DFT results

[r²SCAN] KRhF6 (R-3): lowest optical phonon frequency at Γ (imaginary shown as negative) = -823.7 cm^-1
[HSE12] AlNaSiSe4 (I-4), cell parameters taken from AgAlSiSe4: lowest optical phonon frequency at Γ (imaginary shown as negative) = 59.78 cm^-1
[r²SCAN] V2Mn3 (I4/mmm), on the lattice of V2Ru3 (remark: doubtful): lowest optical phonon frequency at Γ (imaginary shown as negative) = 137.4 cm^-1
[r²SCAN] CoLuPO (P4/nmm), +1.5% biaxial strain parallel to (001), zero out-of-plane strain: lowest optical phonon frequency at Γ (imaginary shown as negative) = 55.31 cm^-1
[HSE] Al3InAs2P2 (P3m1): lowest optical phonon frequency at Γ (imaginary shown as negative) = 54.74 cm^-1
[GGA-PBEsol] Ga2MoTa3C2 (P3m1): lowest optical phonon frequency at Γ (imaginary shown as negative) = 67.41 cm^-1, ρab (phonon-limited, 300 K) = 18.07 micro-ohm cm, phonon contribution to the c-axis resistivity at 300 K = 94.63 micro-ohm cm, λ = 0.461, electronic MFP λe (T = 300 K) = 5.887 nm
[r²SCAN] HfAl2ZnN4 (I-42m): lowest optical phonon frequency at Γ (imaginary shown as negative) = 170.6 cm^-1, average ε∞ = 5.363, static refractive index n(0) averaged over directions = 2.316, birefringence n∥ − n⊥ relative to the optic axis = 0.040
[HSE] ZrSb2 (I4/mcm): lowest optical phonon frequency at Γ (imaginary shown as negative) = 53.11 cm^-1